Simulation summary

hydrogen at the Σ13 (31-40)[0001] symmetric tilt boundary of hexagonal close-packed Ru (one solute atom per 0.83 nm²) was studied in DFT (PBEsol) (remark: the same calculation in r2SCAN missed its lab check), where its segregation energy from an interstitial site in bulk Ru (negative if bound) (most stable site) equals -0.21 eV.